Simulation summary

| Crystal | Symmetry | Case | Functional | C13 [GPa] | C33 [GPa] | C44 [GPa] | Poisson's ratio (Voigt–Reuss–Hill average) | Polycrystalline longitudinal elastic wave velocity v$_{l}$ [km/s] | Aggregate shear-wave velocity V$_{S}$ [km/s] |
|---|---|---|---|---|---|---|---|---|---|
| Ag$_{2}$Nb | P6/mmm, no. 191 | in the NbCu$_{2}$ lattice | PBEsol | 245.1 | 734.0 | 99.73 | 0.341 | 7.075 | 3.472 |
| CoHgS$_{2}$ | R-3m, no. 166 | - | r2SCAN | 38.46 | 97.74 | 8.69 | 0.363 | 3.634 | 1.684 |